Within optB88-vdW, La3Y3MgIn2Al3 [Imm2] (remark: doubtful: it includes the strain energy of another functional's geometry) is found to have an E_form of -0.41 eV per atom.